Q: What does mBJ give for AgGaTe2 (P-4m2, no. 115)?
A: The median energy of optical transitions is 4.178 eV.

Q: What does HSE06+D3(BJ) give for C2H8N4O3 (P21/c, no. 14) (remark: doubtful)?
A: The direction-averaged hole mass mh (harmonic mean) is 6.902 m_e.

Q: What does TPSS give for GePbC2 (P3m1) (remark: doubtful: it includes the strain energy of another functional's geometry)?
A: The formation energy per atom is 1.02 eV atom⁻¹.

Q: What does HSE06 give for CoIr2In3 (P-3m1, no. 164) (on the lattice of CoNi2In3)?
A: The mean density of states in a window of roughly ±0.2 eV centred on EF is 0.278 states/eV per atom, the spin polarization near EF is 32.33 % and the highest spin moment of any atom is 1.709 μB.

Q: What does HSE06 give for ThMn2Si2 (I4/mmm, no. 139) (spins parallel)?
A: The calculated bandgap is 0.00 eV.

Q: What does PBEsol give for Ni2AgPb (I4/mmm, no. 139)?
A: The formation energy per atom is 0.16 eV atom⁻¹.

Q: What does PBEsol give for Co6LiZnGa4 (I4/mmm, no. 139)?
A: The mean density of states in a window of roughly ±0.4 eV centred on EF is 0.896 states/eV per atom.

Q: What does TPSS give for Cd2WNbN4 (P-6m2, no. 187) (at 10 GPa)?
A: The reflectivity R(λ = 589 nm) is 33.49 %, the real part of the complex refractive index at 589 nm is 3.363, the extinction coefficient k at 589 nm is 1.090, the real part of the complex refractive index at 193 nm is 2.358 and the extinction coefficient k at 193 nm is 2.523.

Q: What does TM give for YCr2Si2 (I4/mmm, no. 139) (-2% biaxial strain in the (001) plane)?
A: The mean density of states in a window of roughly ±0.2 eV centred on EF is 0.425 states/eV per atom, the highest spin moment of any atom is 2.084 μB, the E_strain is 9.466 meV/atom and the average in-plane stress (tensile positive) is -4.952 GPa.

Task: estimate the PBE+U result for KMnNiF6 (Imma, no. 74).
Answer: magnetization M 0.22 μB per atom

Task: estimate the MVS result for GaBN2 (P3m1, no. 156) (+1% biaxial strain in the (0001) plane).
Answer: calculated bandgap 3.95 eV

Task: estimate the r2SCAN result for Hf2Ge2TiO10 (R3m, no. 160) (on the lattice of Hf2Zr2TiO10).
Answer: electron band mass 0.92 m_e